Calculated properties

Cs2KMoBr3Cl3 (space group Fmm2, no. 42) | DFT-LDA (remark: doubtful: it includes the strain energy of another functional's geometry) | mixing energy relative to Cs2KMoBr6 and Cs2KMoCl6 in the Fm-3m structure: 2.800 meV/atom